DFT results

NiSi2 ALD (thermal, substrate: Si-terminated NiSi2(111), pulse 1: NiCp(allyl), pulse 2: Si2H6), doses: 10 Pa for 2 s then 100 Pa for 10 s, with 5 s purges / a mean-field microkinetic model on rev-vdW-DF2 (worse than guessing on published processes) (remark: this model missed its lab check; growth from the precursor alone may be false; the model has no sink for the precursor's carbon, so any that stays limits growth; self-limited growth, off the film's composition; the amount may depend on the film's assumed reach) / net Ni atom uptake per ALD cycle at 100 °C 8.4 atoms/nm² / net Si atom uptake per ALD cycle at 100 °C 8.6 atoms/nm²
a-Hf2Si2O5N2, reaction Si-N + NH3 → Si-NH2 + H-N of one molecule with one Si-N bond, lowest found in a search over such bonds / r2SCAN+rVV10 (remark: barely checked against measurements; a learned potential made the glass; probably about 0.2 eV too low, to judge by coupled cluster on molecules; the search is unsure in glasses with a metal; a higher saddle may lie on the way) / energy of the transition state with respect to the separated reactants (free molecule and glass) -0.18 eV
Si(100)-(2×1):H,NH2 (one of each per dimer, NH2 at the same end of every dimer in a row), band of the scissor of NH2 bonded to Si (4 modes per cell) at the reacting site before the step N-H* + MoO2Cl2 → N-MoO2Cl* + HCl, 1.2 nm² cell / DFT-PBEsol (remark: not checked against measurements) / infrared intensity per cell for polarization perpendicular to the surface 41 km/mol
reaction Ru(C6H6)(chd)(g) + SiCl4(g) + H2(g) → RuSi(s) + 2 C6H6(g) + 4 HCl(g), chd: 1,3-cyclohexadiene / rev-vdW-DF2 (remark: this method missed its lab check, putting depositions too far uphill) / electronic energy change of the reaction, ΔE 0.73 eV / ΔrG at 200 °C, pi = 1 bar for every gas -1.60 eV / ΔrG at 300 °C, pi = 1 bar for every gas -2.04 eV / ΔrG at 400 °C, pi = 1 bar for every gas -2.47 eV